DFT results

Compound  Case  Functional  Remark  Result
adsorbate-free Ru (0001) facet  surface Ru atom (bonded to 9 Ru, and to N of the adsorbate; level with the adsorbate-free surface's top heavy atom) beside intact adsorbed imidazole, coverage 0.99 per nm²  RPBE ΔSCF on r2SCAN+rVV10 geometries  its lab check passed, but had no case like this  Ru 3d5/2 XPS peak position on a Fermi-referenced binding-energy scale calibrated with one measured line 279.85 eV; EB(Ru 3d5/2) − EB(substrate Ru 3d5/2) -0.14 eV
clean RuAl(110) surface  surface Ru atom (bonded to 6 Al and 4 Ru, and to O of the adsorbate; 0.1 Å above the adsorbate-free surface's top heavy atom) beside intact adsorbed SiMe3(OH), coverage 1.00 per nm²  PBEsol ΔSCF on r2SCAN+rVV10 geometries  its lab check passed, but had no case like this; its calibration, in a metal, may not carry over  Ru 3d5/2 XPS peak position on a Fermi-referenced binding-energy scale calibrated with one measured line 278.80 eV